First-principles data

crystal  symmetry  functional  formation energy [eV/atom]  measured
Sc₆Fe₁₆Ga₇Ge  Fm3̄m  r²SCAN  -0.22  -
Sc₃SiSe₂  Immm  r2SCAN+rVV10  -1.56  -
Cu₃TeSe₂  Imm2  r²SCAN  -0.13  -
Rh2Zn3  I4/mmm  r²SCAN  -0.41  -
Mg₂PbBi₂  P3̄m1  r2SCAN+rVV10  -0.22  -
MoTc₆C  P2₁  r²SCAN  -0.04  -
WO₃  P3̄  HSE06  -2.12  WO3 (yellow, P21/c): formation enthalpy = -840 kJ/mol (298 K)
Zr₂Nb₇Pb  R3̄m  r²SCAN  0.02  -